DFT results

Formula & Space group & Theory & Result \\
\hline
Ag$_{2}$SnTeSe$_{2}$ & Cc & HSE06 & computed least direct gap 0.70 eV; computed band gap with spin-orbit coupling 0.59 eV \\
ZrV$_{2}$O$_{6}$ & Cm & spin-polarised G₀W₀@HSE06 & margin from the conduction edge up to the lowest empty d level by G0W0 from HSE06 0.00 eV \\